crystal & system & functional & remark & result \\
\hline
clean TiN(100) surface & reaction C5H7N2* + H2 → IMe + H* at a full inhibitor layer of 1,3-dimethylimidazol-2-ylidene (bound by IMe → C5H7N2* + ½ H2; 3.4 per nm²), A = 1.78 nm² per cell & RPBE//r2SCAN+rVV10 & r2SCAN+rVV10 missed its lab check on layers' densities and losses; a higher saddle may lie on the way & E$_a$ from the adsorbed state 1.09 eV; transition-state energy referenced to the reactants at infinite separation 1.12 eV \\
non-crystalline Si$_3$N$_4$ with areal densities of 4.3 F and 4.3 NH per square nanometre & reaction Hf(MeCp)2Me(OMe) → Hf(MeCp)2(OMe)* + Me* (opening one of the surface's Si-N bonds; Hf(MeCp)2Me(OMe) = methoxo(methyl)bis(methylcyclopentadienyl)hafnium), A = 1.16 nm² per cell & r2SCAN+rVV10 & this method missed its lab check on barriers; its edge-sharing tetrahedra may be unusually reactive; one patch of a glass that a learned potential made; the saddle may be that of another motion; the slab has a lower form & E$_a$ from the adsorbed state 1.25 eV; transition-state energy referenced to the reactants at infinite separation 0.22 eV \\
distorted cubic TaN(100), bare & reaction MoO2(acac)2 → C10H13MoO6* + H* (by C-H scission, on the surface's metal atoms; MoO2(acac)2 = bis(acetylacetonato)dioxomolybdenum), A = 1.54 nm² per cell & rev-vdW-DF2//r2SCAN+rVV10 & r2SCAN+rVV10 missed its lab check on barriers; a structure isn't fully relaxed; crowded by its periodic images; its electronic state is in doubt; other bonds change too; the adsorbed molecule has a nearly broken bond; the ideal slab's distortion is peculiar to this cell & E$_a$ from the adsorbed state 0.51 eV \\
amorphous HfO$_2$ with 6.7 OH/nm² & reaction O-H* + SiMe2(nOct)(NMe2) → O-SiMe2(nOct)* + HNMe2 (SiMe2(nOct)(NMe2) = (dimethylamino)dimethyl(octyl)silane), A = 2.39 nm² per cell & HSE06-D3(BJ)//r2SCAN+rVV10 & r2SCAN+rVV10 missed its lab check on barriers; a lower path may exist; includes a rearrangement of the surface; one patch of a glass that a learned potential made & E$_a$ from the adsorbed state 1.72 eV \\
methylated amorphous SiO2 (a model of SiOCH), with 2.8 Si-CH3 and 1.4 OH per nm², carrying the product of O-H* + Ru(dmpd)2 → O-Ru(dmpd)* + Hdmpd & reaction Ru(dmpd)* + H2 → RuH* + Hdmpd, A = 1.45 nm² per cell & ωB97M-V//r2SCAN+rVV10 & not checked against measurements; a spin crossing wasn't calculated; one patch of a glass that a learned potential made; the precursor's own reaction is doubtful; the slab may have a lower form & E$_a$ from the adsorbed state 0.43 eV; transition-state energy referenced to the reactants at infinite separation -0.16 eV \\
(110)-oriented silicon terminated with one hydrogen per topmost surface atom & reaction Si-H* + GeCl4 → Si-Cl* + GeHCl3, A = 1.25 nm² per cell & ωB97M-V//r2SCAN+rVV10 & r2SCAN+rVV10 missed its lab check on barriers & E$_a$ from the adsorbed state 2.00 eV; transition-state energy referenced to the reactants at infinite separation 1.62 eV \\
amorphous WO$_3$ with 4.1 OH·nm⁻² representing the native oxide on tungsten, following the surface reaction O-H* + MoOF$_4$ → O-MoOF$_3$* + HF & reaction MoOF3* + H2 → MoHF3(OH)*, A = 1.46 nm² per cell & optB88-vdW//r2SCAN+rVV10 & not checked against measurements; from a constrained structure, not a true saddle; one patch of a glass that a learned potential made; the precursor's own reaction is doubtful & E$_a$ from the adsorbed state 2.14 eV; transition-state energy referenced to the reactants at infinite separation 1.96 eV \\
bare W(110) & reaction C6H5* + H2 → C6H6 + H* at a full inhibitor layer of C6H6 (bound by C6H6 → C6H5* + ½ H2; 2.7 per nm²), 1.48 nm² cell & RPBE//r2SCAN+rVV10 & r2SCAN+rVV10 missed its lab check on layers' densities and losses; a lower path may exist; the saddle may be that of another motion & E$_a$ from the adsorbed state 0.72 eV; transition-state energy referenced to the reactants at infinite separation 0.78 eV; largest E$_a$ from a path minimum 1.06 eV \\
Cu(111) (clean surface) & reaction Ir(MeCp)(chd) → Ir(chd)* + MeCp* (Ir(MeCp)(chd) = (1,3-cyclohexadiene)(methylcyclopentadienyl)iridium), A = 0.88 nm² per cell & rev-vdW-DF2//r2SCAN+rVV10 & r2SCAN+rVV10 missed its lab check on barriers & E$_a$ from the adsorbed state 0.93 eV; transition-state energy referenced to the reactants at infinite separation 0.26 eV \\
Cu2O(100) with 5.6 bridging OH per nm² (a model of copper's native oxide), carrying the product of Ru(C6H6)(chd) → C12H13Ru* + H* (by C-H scission, and then H2O leaves to the gas, taking the surface's OH with it) & reaction Ru(chd)(C6H5)* + H2 → RuH(C6H5)(chd·H)*, A = 1.43 nm² per cell & rev-vdW-DF2//r2SCAN+rVV10 & not checked against measurements; a barrierless path may exist; a lower path may exist; the precursor's own reaction is doubtful & E$_a$ from the adsorbed state 1.50 eV; transition-state energy referenced to the reactants at infinite separation 1.41 eV \\
amorphous Al$_2$O$_3$ (7.2 OH/nm²) after O-H* + RuCp2 → O-Ru(C$_5$H$_5$)* + CpH & reaction Ru(C5H5)* + H2 → RuH* + CpH, A = 1.11 nm² per cell & optB88-vdW//r2SCAN+rVV10 & not checked against measurements; a bond of the adsorbed molecule is much longer than in the gas; a lower path may exist; one patch of a glass that a learned potential made; the slab has a lower form & E$_a$ from the adsorbed state 1.22 eV \\
bare Ru(0001) & reaction Co(iPr-amd)2 → Co(iPr-amd)* + iPr-amd* (Co(iPr-amd)2 = bis(N,N'-diisopropylacetamidinato)cobalt), 1.57 nm² cell & rev-vdW-DF2//r2SCAN+rVV10 & r2SCAN+rVV10 missed its lab check on barriers; a higher saddle may lie on the way; crowded by its periodic images; the adsorbed molecule has a nearly broken bond & E$_a$ from the adsorbed state 0.40 eV \\
clean NiAl(110) surface & reaction Ru(dmbd)(CO)3 → Ru(dmbd)(CO)2* + CO* (Ru(dmbd)(CO)3 = tricarbonyl(2,3-dimethylbutadiene)ruthenium), A = 0.92 nm² per cell & rev-vdW-DF2//r2SCAN+rVV10 & r2SCAN+rVV10 missed its lab check on barriers; a higher saddle may lie on the way; the adsorbed molecule has a nearly broken bond & E$_a$ from the adsorbed state 0.01 eV \\
(2×1)-reconstructed Si$_{0.5}$Ge$_{0.5}$(100) with each dimer atom capped by one H & reaction PH2(tBu) → PH2* + tBu* (opening one of the surface's Si-Ge bonds; PH2(tBu) = (tert-butyl)phosphine), A = 1.22 nm² per cell & optB88-vdW//r2SCAN+rVV10 & r2SCAN+rVV10 missed its lab check on barriers; a lower path may exist; one random arrangement of the alloy & E$_a$ from the adsorbed state 2.05 eV; transition-state energy referenced to the reactants at infinite separation 1.58 eV \\
amorphous Ta$_2$O$_5$ at an OH density of 4.7 per nm² with adsorbed Mo(cht)(CO)$_2$*, formed by loss of CO from Mo(cht)(CO)$_3$ & reaction Mo(cht)(CO)2* + H2 → Mo(cht)(CO)2(H2) (which leaves the surface), A = 1.27 nm² per cell & ωB97M-V//r2SCAN+rVV10 & not checked against measurements; one patch of a glass that a learned potential made; the slab has a lower form & E$_a$ from the adsorbed state 0.85 eV; transition-state energy referenced to the reactants at infinite separation 0.69 eV; E(adsorbed products) − E(separated reactants) 0.29 eV; reaction energy to the fully separated products, referenced to the separated reactants 1.41 eV; reaction energy for desorption of the gaseous product 1.12 eV \\